Computed values

Compound  Symmetry  System  Theory  Result
RhNi₆Cu  P4/mmm  -  DFT (PBEsol)  V/N 10.9 Å3/atom
delafossite LaCuO₂  -  -1.5% biaxial strain parallel to (112̄0)  HSE06 hybrid DFT  calculated min. direct gap 3.909 eV; E_strained − E_unstrained 5.169 meV atom⁻¹; average in-plane normal stress (+ tensile, − compressive) -3.084 GPa